PBE+D3 predicts that an arsenic substitutional on sulfur in Al4SSe3 (#156) (25% As substitution) has a highest spin moment of any atom of 0.130 μ_B.
PBEsol gives MgZn4O5 (Imm2) a polycrystalline shear modulus in the Voigt-Reuss-Hill approximation of 40.65 GPa, an E_Hill of 111.1 GPa, a ν_H of 0.367, a speed of sound (longitudinal, polycrystalline) of 6.126 km/s, an aggregate shear-wave velocity V_S of 2.808 km/s and an elastic Debye temperature θ_D of 414.0 K.
PBEsol predicts that an aluminum substitutional on nickel (site 2 of 2) in IrNi2PtSi4 (#6) (1 out of 8) has a unit-cell parameter a of 5.308 Å, a cell parameter along the b axis of 3.474 Å, a c-axis length of 5.846 Å, a ⟨d_NN⟩ (dopant site, 10-fold coordination) of 2.626 Å and a change in average atomic volume of 1.589 %.
PBEsol predicts that the (100) surface of rutile MgF2 (P42/mnm) (11.6 Å film) has an E_vac − E_CBM of 3.06 eV.